## rhombohedral ordered Cd0.2Zn0.8Se0.2Te0.8 [R3m, #160]
r2SCAN+D4 results
theoretical band gap: 0.8 eV

## tetragonal TaRhNiCu [I-4m2, #119]
PBEsol+DMFT results
theoretical band gap: 0.0 eV

## tetragonal ordered Ba0.5Sr0.5PbO2 [P4/mmm, #123]
HSE03 results
theoretical band gap: 0.8 eV

## rhombohedral LaPtNiAl [R3m, #160]
DFT (LDA) results
theoretical band gap: 0.0 eV

## monoclinic CaOCl [C2/m, #12]
HSE06+D3 results
theoretical band gap: 5.2 eV

## tetragonal LuScTe [P4/nmm, #129]
DFT-PBEsol results
theoretical band gap: 0.0 eV

## Y3CoAl3Si2 [P-62m]
DFT-PBEsol results
theoretical band gap: 0.0 eV

## FePt2Cu [P4/mmm]
DFT-HSE06 results
theoretical band gap: 0.0 eV

## Lu2S2O6ClF [Pm]
DFT-r2SCAN results
theoretical band gap: 5.5 eV

## tetragonal ordered Ba0.5Ca0.5MoN [P-4m2, #115]
MS-PBEl results
theoretical band gap: 0.0 eV

## rhombohedral Pd3Ag [R-3m, #166]
PBEsol+DMFT results
theoretical band gap: 0.0 eV

## L12 Fe3Pt [Pm-3m, #221], +3% (111) biaxial strain, out-of-plane dimension fixed
DFT (LDA) results
theoretical band gap: 0.0 eV

## tetragonal Au2ZnSnS4 [I-42m, #121]
N12-SX results
theoretical band gap: 0.3 eV

## Ni6Ge2Si [P-62m], +2% biaxial strain in the (0001) plane
DFT (LDA) results
theoretical band gap: 0.0 eV

## CoNiB2 [Amm2], at 12 GPa
HSE12s results
theoretical band gap: 0.0 eV

## Cs2Rb2AuBr3 [Cmmm]
DFT-HSE06 results
theoretical band gap: 4.0 eV

## monoclinic ordered HgMnS1.5Te0.5 [Pm, #6]
DFT-HSE06 results
theoretical band gap: 0.7 eV

## orthorhombic sodium bismuth titanate [Imm2, #44], lattice parameters set to NaBiHf2O6 values
AM05 results
theoretical band gap: 2.6 eV
observed: unstrained Na0.5Bi0.5TiO3 (alloy, R3c): optical gap 3.03 eV (ceramic, UV-visible)

## orthorhombic AlZr3 [Pmm2, #25]
DFT-PBEsol results
theoretical band gap: 0.0 eV
observed: AlZr3 (Pm-3m): band gap 0 eV (a metal, no gap)

## α-molybdenum ditelluride
DFT-HSE06 results
theoretical band gap: 1.2 eV
observed: band gap 1.0 eV (single crystal, resistivity versus temperature)

## triclinic RbGaGeBrCl5 [P1, #1]
TPSSh results
theoretical band gap: 3.6 eV

## MgPtPdSi [F-43m]
DFT-PBEsol results
theoretical band gap: 0.0 eV

## monoclinic aluminum tantalate [P2/c, #13]
DFT-r2SCAN results
theoretical band gap: 4.2 eV

## trigonal ordered Ga0.75Al0.25P0.5As0.5 [P3m1, #156], uniaxially strained by +2.4% along [1-100], zero transverse strain
r2SCAN+D3(BJ)-ATM results
theoretical band gap: 1.2 eV

## rhombohedral Mg4S3O5 [R3, #146]
DFT-PBEsol results
theoretical band gap: 2.1 eV

## cubic Cu5Sn [F-43m, #216]
MS-B86bl results
theoretical band gap: 0.0 eV
observed: Cu5Sn (phase not stated): band gap 0 eV (metallic, no gap)

## orthorhombic SrHfPt2 [Cmmm, #65]
DFT-HSE06 results
theoretical band gap: 0.0 eV

## monoclinic ordered In0.75Al0.25N [Cm, #8], lattice parameters set to Ga3AlN4 values
optB88-vdW results
remark: doubtful: the gap is so narrow that the bands may be crossed or inverted
theoretical band gap: 0.1 eV

## hexagonal YAu2Zn3 [P6/mmm, #191]
DFT-HSE06 results
theoretical band gap: 0.0 eV

## rhombohedral RbFeF6 [R-3m, #166]
DFT-HSE06 results
theoretical band gap: 4.0 eV

## orthorhombic ordered Hf0.5Zr0.5B2 [Pmmm, #47]
r2SCAN+SOC results
theoretical band gap: 0.0 eV

## rhombohedral W2Nb5 [R-3m, #166]
DFT-PBEsol results
theoretical band gap: 0.0 eV